formula & symmetry & system & theory & remark & formation energy E_f [eV] \\
\hline
NiCu5Al6 & Cmmm & neutral Cu vacancy (site 2 of 3), 36-atom cell, from the pure elements & GGA-PBEsol & - & 0.1 \\
La4PtZn3 & P4/mmm & neutral La-on-Zn antisite (14-fold site), 32-atom cell, from the pure elements & r2SCAN meta-GGA & - & 1.2 \\
Pb2AlTaO6 & Fm-3m & neutral V_Pb, 30-atom supercell, referenced to the pure elements & r2SCAN+rVV10 & - & 4.8 \\
In5Ga3Se5S3 & P3m1 & neutral V_In (site 4 of 5), 48-atom supercell, referenced to the pure elements & HSE06+D3(BJ) & doubtful: it includes the strain energy of another functional's geometry & 4.1 \\
NbFeCo4 & F-43m & neutral Nb_Fe, 24-atom supercell, referenced to the pure elements & GGA-PBEsol & - & -0.3 \\
Ti2MnTe6 & P-3m1 & neutral Mn_i, 36-atom supercell, referenced to the pure elements & DFT-LDA & doubtful: it includes the strain energy of another functional's geometry & 0.2 \\
Zr6AuGa & Pm-3 & neutral He_i, 32-atom supercell, referenced to the pure elements & HSE06 hybrid DFT & doubtful: it includes the strain energy of another functional's geometry & 2.4 \\
GaAl5P3As3 & Pm & neutral P_i, 24-atom supercell, referenced to the pure elements & PET-OMat-S (machine-learned potential) & - & 3.1 \\
LaRuNAs & P4/nmm & neutral N vacancy, 32-atom cell, from the pure elements & r2SCAN meta-GGA & - & 1.4 \\
In7GaSe6S2 & P1 & neutral Se vacancy (site 3 of 6), 32-atom cell, from the pure elements & DFT-LDA & doubtful: it includes the strain energy of another functional's geometry & 2.3 \\
Ba2ZrTiO6 & Fm-3m & neutral Li_i, 40-atom supercell, referenced to the pure elements & GGA-PBEsol & - & 1.0 \\
Ti4SnC2Se & P-6m2 & neutral Se-on-Ti antisite (site 1 of 2), 32-atom cell, from the pure elements & GGA-PBEsol & - & 5.9 \\
V2ReMoS8 & Pmm2 & neutral Mo_i, 24-atom supercell, referenced to the pure elements & r2SCAN meta-GGA & doubtful: it includes the strain energy of another functional's geometry & 1.8 \\
HfSn2S3Se3 & - & neutral Sn_S (next to 3 Sn) in a sheet, 27-atom supercell, referenced to the pure elements & HSE06 hybrid DFT & doubtful: it includes the strain energy of another functional's geometry & 1.4 \\
LuSi2TaO8 & I-4m2 & neutral V_O (site 1 of 2), 36-atom supercell, referenced to the pure elements & SevenNet-l3i5 (machine-learned potential) & - & 5.6 \\
Hf2Zr2S5Te3 & P1 & neutral Te_S (site 4 of 5), 24-atom supercell, referenced to the pure elements & r2SCAN+D3(BJ) & - & 1.4 \\
K2S2O5 & P2_1/m & neutral V_O (site 1 of 3), 36-atom supercell, referenced to the pure elements & DFT-LDA & doubtful: it includes the strain energy of another functional's geometry & 3.1 \\
Ta2NbWC2 & P3m1 & neutral V_Ta (site 1 of 2), 24-atom supercell, referenced to the pure elements & r2SCAN+rVV10 & - & 5.4 \\
In5GaAs3Sb3 & Cm & neutral Ga_i, 36-atom supercell, referenced to the pure elements & HSE06 hybrid DFT & doubtful: it includes the strain energy of another functional's geometry & 1.7 \\
YbCu4Al8 & Immm & neutral V_Al (14-fold site), 26-atom supercell, referenced to the pure elements & HSE06 hybrid DFT & doubtful: it includes the strain energy of another functional's geometry & 1.1 \\
Ba2AgZn4Ge3 & P-4m2 & neutral V_Zn (site 2 of 3), 40-atom supercell, referenced to the pure elements & rev-vdW-DF2 & doubtful: it includes the strain energy of another functional's geometry & 0.7 \\
HfW2C2 & R-3m & neutral W_i, 35-atom supercell, referenced to the pure elements & r2SCAN-L & doubtful: it includes the strain energy of another functional's geometry & 7.1 \\
Co4NiCu & P-6 & neutral Co_Ni, 36-atom supercell, referenced to the pure elements & MACE-MPA-0 (machine-learned potential) & - & 0.0 \\
LaAuCu4 & F-43m & neutral Au-on-Cu antisite, 24-atom cell, from the pure elements & mBEEF & doubtful: it includes the strain energy of another functional's geometry & -0.7 \\
calcium difluoride & Pnma & neutral V_F (4-fold site), 24-atom host supercell, Ca-rich regime & PET-OMat-S (machine-learned potential) & - & 1.2 \\
H2Ti6O13 & C2/m & neutral V_O (site 4 of 7), 42-atom supercell, referenced to the pure elements & MACE-MPA-0 (machine-learned potential) & - & 4.3 \\
ZrNi4Ag & F-43m & neutral V_Ag, 24-atom supercell, referenced to the pure elements & PET-OMat-S (machine-learned potential) & - & 1.7 \\
Y3Sc4InN8 & Cm & neutral Sc_Y (site 1 of 3), 32-atom supercell, referenced to the pure elements & r2SCAN meta-GGA & - & -0.5 \\
tetragonal silver mercuric iodide & - & neutral V_Ag (site 2 of 2), 35-atom supercell, referenced to the pure elements & DFT-LDA & doubtful: it includes the strain energy of another functional's geometry & 0.9 \\
Ba3Pd4Au4 & I-42m & neutral V_Ba, 33-atom supercell, referenced to the pure elements & r2SCAN+SOC & doubtful: it includes the strain energy of another functional's geometry & 3.5 \\
ordered Sn0.0625Ge0.75Si0.1875 & P3m1 & neutral V_Ge (site 11 of 12), 64-atom supercell, referenced to the pure elements & SG4 & doubtful: it includes the strain energy of another functional's geometry & 2.3 \\
PbSnSSe & Pm & neutral V_S (next to 1 Pb and 2 Sn), 32-atom supercell, referenced to the pure elements & r2SCAN+rVV10 & - & 2.6 \\